With ωB97M-V/SMD//B3LYP-D4, we obtain for the first intermediate in the aqueous cleavage of the Mo-N bond of MoO2(OH)-NHMoO2OH (a cluster model of the oxidised surface of a nitride of Mo) by HO2⁻ (keeping its O-O bond) (3 further explicit waters, etchant at 1 mol/L, a path on which the metal first binds the new group; at this point: with the bond whole and a new group other than water on the metal) a Mo-N Wiberg bond order (bond to the leaving group) of 0.43, an IAO net charge q(Mo) of the central atom of 1.80 e and an intrinsic atomic orbital (IAO) charge of the departing nitrogen of -0.96 e.